Task: estimate the r²SCAN result for an O vacancy with added 2 F near the interface of amorphous HfO2 on amorphous In3GaZn2O8 (0.0 Å into the amorphous HfO2 from interface 2) (remark: one site in one model; includes a wider rearrangement of the stack; a lower structure may be missing; not checked against measurements).
Answer: binding energy of 2 F atoms relative to separate interstitials 5.7 Å into amorphous HfO2 (positive if bound), Fermi level at the amorphous In3GaZn2O8 valence-band edge 1.29 eV